Simulation summary

Formula	Symmetry	Case	Functional	Remark	Result
(100) La5Ga2 surface	Ibam	7.9 Å thick	HSE12s	-	E_vac − EF 3.46 eV
(001) CaPtGe surface	P21/c	13.9 Å thick	HISS	doubtful: it includes the strain energy of another functional's geometry	surface formation energy 1.42 J m-2
chalcopyrite copper aluminum disulfide	-	Au_Al, on 1 of 8 sublattice sites	DFT-r2SCAN	-	a-axis lattice constant 5.294 Å; lattice constant c 10.60 Å; avg. dopant–NN distance (4 neighbors) 2.433 Å; relative change in volume per atom 1.173 %
Rb2PoBr6	I4/m	Te_Br (3-fold site), on 1 of 24 sublattice sites	DFT-HSE06	-	a-axis lattice constant 7.776 Å; lattice constant c 11.66 Å; mean separation between the doped site and its nearest neighbour (NN) 2.900 Å; relative change in volume per atom 1.626 %
Sr4Au2N	I4/mmm	-	SevenNet-0 (machine-learned potential)	-	average volume per atom 30.0 A^3/atom
Os4Sb4Te3S	P1	-	DFT-r2SCAN	-	average volume per atom 21.6 A^3/atom
Al2NP	P3m1	Sn substituting for P (site 2 of 2), 1 in 8	DFT-HSE06	doubtful	M_tot per cell 1 Bohr magnetons
Mo3IrPt2	P2/m	-	PET-OMAD-S (machine-learned potential)	-	heat of formation -0.35 eV per atom